Computed values

Within RPBE on r2SCAN+rVV10 geometries, a shorted capacitor of polar (Pca21) Hf0.5Zr0.5O2 (111) between Ru(0001) electrodes (6 cation planes thick, ordered alloy, hcp Ru strained to fit the film, abrupt single-domain model, polarization counted from cubic fluorite, with 1/2 O removed for each outermost cation at its top interface) (remark: not checked against measurements; such voltages were far off in lab checks, mostly with the wrong sign) is found to have a (φn^top − φn^bottom)/e at zero displacement field of -0.24 V. Within transition-state theory on optB88-vdW//r2SCAN+rVV10, Mo(C6H6)2 adsorbed on a full inhibitor layer of (dimethylamino)trimethylsilane (bound by SiMe3(NMe2) + H* → SiC3H9* + C2H7N; 2.8 per nm²) on OH-terminated amorphous SiO2 (4.1 OH nm⁻²) (1.45 nm² cell) (remark: not checked against measurements; a structure isn't fully relaxed; one patch of a glass that a learned potential made; the slab has a lower form; with estimated vibrations) is found to have an Arrhenius activation energy of molecular desorption at 250 °C of 0.70 eV, a log10 of the rate constant for non-dissociative desorption in s⁻¹ at 150 °C of 8.1, a log10 of the rate constant for non-dissociative desorption in s⁻¹ at 250 °C of 9.7 and a log10 of the rate constant for non-dissociative desorption in s⁻¹ at 350 °C of 10.8. Within ωB97X-D3(BJ), gaseous GeMe3(CF3)⁺ (doublet, cation of: trimethyl(trifluoromethyl)germane) is found to have a zero point energy (ZPE) of 3.373 eV. 1.85 at.% In-substituted Ge (Fd-3m, impurity density 8.1×10²⁰ cm⁻³) (periodic array of neutral dopants, at the undoped r2SCAN lattice, no spin-orbit coupling, conduction band edge taken at L) was studied in TASK on r2SCAN geometries (remark: not checked against measurements), where its zone-folding-corrected Fermi velocity ratio vF(doped)/vF(undoped band) equals 0.99, its unfolded spectral weight at the Fermi wave vector kF equals 85 %, its relative In weight in the band's Fermi-surface states equals 6.3 % and its site-projected band weight at the Fermi surface (replaced atom, before doping) equals 1.9 %. Within PBE0-D3(BJ), the gas-phase reaction Al(OSiMe3)3 → Al(OSiMe3)2 + OSiMe3 is found to have an interatomic distance from aluminum to the oxygen atom of the leaving ligand in the reactant of 1.676 Å, a summed Wiberg-Mayer bond order to the departing ligand of 0.79, a relaxed bond force constant k_relaxed for the bond that dissociates of 443 N/m, a q_Bader(LG), reactant (LG = leaving group) of -0.84 e and an electronic dissociation energy with fragments kept at their geometries in the reactant of 553 kJ/mol. Within r2SCAN+rVV10, Ga-doped polar orthorhombic ZrO2 (Pca2₁) with Ga on 6.25% of cation sites and charge-compensating vacancies on 1.56% of O sites ((001) film at 0% biaxial strain, one quasi-random Zr30Ga2O63 cell) (remark: not checked against measurements) is found to have a unit-cell parameter a of 5.261 Å, a lattice parameter b of 5.051 Å and a c-axis length of 5.078 Å. Within r2SCAN, tetragonal HfO2 (P42/nmc) whose cation sites are 3.12% Y and 3.12% Sc and whose O sites are 1.56% vacant for charge compensation (stress-free, one quasi-random Hf30YScO63 cell) (remark: not checked against measurements; the tetragonal cell is distorted, and is tetragonal only on average) is found to have a smallest pseudocubic lattice constant of 5.071 Å, an intermediate-length cell edge in the pseudocubic setting of 5.100 Å and a long-axis lattice parameter of the pseudocubic cell of 5.194 Å. Within HSE06, a Sn–vacancy defect pair (Sn_In–V_In) in InGaZnO4 (indium gallium zinc oxide) [P2/m, no. 10] (with its cations ordered, in its lowest form at each charge) (remark: the supercell may bias an open shell's anisotropy; not checked against measurements) is found to have a lowest principal value of the defect elastic dipole, q = -1, Fermi energy at the valence-band maximum (expansion positive) of -3.9 eV, a middle principal elastic dipole moment at charge -1, Fermi level at VBM (sign convention: positive expands the crystal) of -1.3 eV and a most positive principal value of the elastic dipole tensor for charge state -1, Fermi level pinned at the VBM (positive for an expansive defect) of 2.2 eV. diffusion of the Al vacancy along the Σ7 (321)[-111] symmetric tilt grain boundary in CsCl-type RuAl was studied in RPBE (remark: not checked against measurements), where its migration activation energy Ea,m parallel to [-111] equals 2.48 eV and its migration activation energy Ea,m parallel to [1-45] equals 2.61 eV. an unsupported 12-cation-layer (001) slab cleaved from ferroelectric o-Hf0.5Zr0.5O2 (Pca21) (polar axis c, Hf and Zr in alternate planes, 1×2 cell, with 1 × (O²⁻ added on the positive face and O²⁻ taken off on the negative face) per 53 Å² cell) was studied in r2SCAN+rVV10 (remark: not checked against measurements), where its in-plane surface stress τ in the direction of the 5.04 Å cell vector (positive in tension) equals 0.36 N/m, its transverse surface stress (90° to the 5.04 Å cell axis, tensile > 0) equals 2.02 N/m and its surface shear stress magnitude along the 5.04 Å cell vector equals 0.46 N/m. Within rev-vdW-DF2, O absorbed interstitially just under the (110) surface of Rh (1.6 O atoms/nm², most stable site up to 2.15 Å deep) is found to have a maximum relaxation distance of any host atom of 0.70 Å and a lattice distortion energy of the host of 1.39 eV. Within rev-vdW-DF2, decomposition of adsorbed CH3CH to adsorbed CH3 and adsorbed CH on the Pt(111) surface is found to have a r‡(C–C), breaking bond of 1.89 Å, a ν‡ (magnitude of the imaginary frequency, fixed slab) of 482 cm-1, a net atomic Bader charges summed over the adsorbate in the transition state of -0.06 e and a ΔZPE‡ (forward) of -0.07 eV. monoclinic (P21/c) Hf0.5Zr0.5O2 with Mn on 9.38% of the cation sites and compensating vacancies on 4.69% of the O sites (stress-free, one quasi-random Zr15Hf14Mn3O61 cell) was studied in r2SCAN+rVV10, where its crystal density equals 7.508 g/cm^3 and its effective polar-mode frequency equals 342 cm-1. O-deficient orthorhombic Pca2_1 ZrO2 with uncompensated vacancies on 1.56% of the O sites ((001) film at +2% biaxial strain, Zr32O63 cell) was studied in r2SCAN+rVV10, where its mean net Bader charge of Zr equals 2.65 e and its mean net Bader charge of O equals -1.35 e. the gas-phase dissociation SiMe3(acac) → SiMe3 + acac (acac: acetylacetonato) was studied in ωB97M-V//ωB97X-D3(BJ) (remark: not checked against measurements), where its bond cleavage energy at 0 K equals 4.29 eV. Within PBE0-D3(BJ) on r2SCAN+rVV10 geometries, the reaction Si-O + HCl → Si-Cl + H-O of one molecule with one Si-O bond in low-k organosilicate glass (SiCOH) with a 1:1 CH3:Si ratio (Si22C22O33H66 supercell) (mean over 3 typical bonds) (remark: the same calculation in r2SCAN+rVV10 missed its lab check on reaction energies; the glass is a bond-switching model) is found to have a reaction energy ΔE referenced to the isolated molecule and the bare glass, negative if favorable of 0.27 eV.